DFT results

SrLaMnNbO6 (space group Pc), (001) surface by DFT-r2SCAN -> E_surf 1.18 J/m^2
(1 0 0)-oriented AuTa surface (space group P4/mmm) by DFT-r2SCAN -> E_surf 2.14 J/m^2
(1 -1 0)-oriented Nb48SbSi15 surface (space group P1) by DFT-r2SCAN -> E_surf 2.11 J/m^2
(1 0 2)-oriented ORuZr6 surface (space group P-1) by DFT-r2SCAN -> E_surf 1.80 J/m^2
(0 1 -1)-oriented B8F32Ga7Re surface (space group P1) by DFT-r2SCAN -> E_surf 0.15 J/m^2
(1 1 0)-oriented C2NiTi4 surface (space group I4/mmm) by DFT-r2SCAN -> E_surf 1.77 J/m^2
(21-31)-oriented F2N5PS3 surface (space group R3m) by r²SCAN+rVV10 -> E_surf 0.15 J/m^2
(1 1 0)-oriented In2OTi6 surface (space group C2/m) by DFT-r2SCAN -> E_surf 1.70 J/m^2
(2 1 1)-oriented O3OsPb surface (space group Fd-3m) by r²SCAN+rVV10 -> E_surf 1.32 J/m^2
(1 0 0)-oriented CoLaSb2 surface (space group P4/nmm) by DFT-r2SCAN -> E_surf 0.91 J/m^2
(1 0 3)-oriented AlFe2Pt3 surface (space group P4/mmm) by DFT-r2SCAN -> E_surf 1.65 J/m^2
(1 1 0)-oriented Se7TeZn8 surface (space group F-43m) by DFT-r2SCAN -> E_surf 0.39 J/m^2
Cu24Al5 (space group I-43m), (110) surface by DFT-r2SCAN -> E_surf 1.62 J/m^2
(1 0 1)-oriented KMoN2 surface (space group I-42d) by DFT-r2SCAN -> E_surf 0.54 J/m^2
(0001)-oriented MgMnO3 surface (space group R-3) by DFT-r2SCAN -> E_surf 1.12 J/m^2
(10-12)-oriented HfN2Zn surface (space group P3m1) by r²SCAN+rVV10 -> E_surf 1.77 J/m^2
(1 0 5)-oriented V4W3 surface (space group I4/mmm) by DFT-r2SCAN -> E_surf 3.17 J/m^2
(1 0 1)-oriented Hg2Mg surface (space group I4/mmm) by DFT-PBEsol -> E_surf 0.69 J/m^2
(2 0 -1)-oriented Nb4PdRh2Se12 surface (space group C2/m) by r²SCAN+rVV10 -> E_surf 0.19 J/m^2
(01-11)-oriented In2Te surface (space group P-3m1) by DFT-r2SCAN -> E_surf 0.23 J/m^2
(2 1 0)-oriented Ga3HoRu surface (space group Pm-3m) by r²SCAN+rVV10 -> E_surf 1.83 J/m^2
SrSc2O4 (space group Pnma), (100) surface by DFT-r2SCAN -> E_surf 1.35 J/m^2
(11-21)-oriented Ge5Yb3 surface (space group P-62m) by DFT-r2SCAN -> E_surf 0.84 J/m^2
(1 1 2)-oriented orthorhombic calcium zirconium trioxide surface by r²SCAN+U -> E_surf 1.37 J/m^2
(02-21)-oriented Ca2CuPd3 surface (space group R-3m) by DFT-r2SCAN -> E_surf 1.20 J/m^2
(11-21)-oriented Pd3SrZn2 surface (space group P6/mmm) by DFT-r2SCAN -> E_surf 1.19 J/m^2
(11-21)-oriented AuGaTe surface (space group P-3m1) by DFT-r2SCAN (remark: perhaps lowered by a distortion) -> E_surf 0.14 J/m^2
PrRhAl (space group Pnma), (100) surface by DFT-r2SCAN -> E_surf 1.31 J/m^2
Zr4WMo7O32 (space group P1), (011) surface by DFT-r2SCAN -> E_surf 0.58 J/m^2
LaCuSb2 (space group P4/nmm), (103) surface by r²SCAN+rVV10 -> E_surf 0.97 J/m^2
Mg2Ag5Ga3 (space group C2/c), (22-1) surface by DFT-r2SCAN -> E_surf 0.76 J/m^2
(1 0 1)-oriented Hf2Si4Ti3 surface (space group P2_1/c) by DFT-r2SCAN -> E_surf 2.35 J/m^2